r2SCAN predicts that orthorhombic In$_{3}$Ti (Cmmm, orthorhombic) has a magnetic moment per atom of 0.00 μB/atom.
r2SCAN gives hexagonal Sc$_{2}$C$_{3}$N$_{6}$ (P6$_{3}$22, hexagonal) an optical dielectric constant of 4.33, a lowest optical phonon frequency at Γ of 74 cm-1 and a highest phonon frequency at Γ with the non-analytical term correction of 2274 cm-1.
r2SCAN+rVV10 gives hexagonal BiPtSr (P$\bar{6}$m2, hexagonal) a density of 9.89 g/cm3, an energy relative to competing phases of 42 meV/atom, an atomization energy per atom of 4.36 eV per atom and a D(E$_{F}$) of 0.44 per eV per atom.
PBEsol predicts that ZrGeAs (P4/nmm) has a bulk resistivity at room temperature of 18.9 μΩ·cm.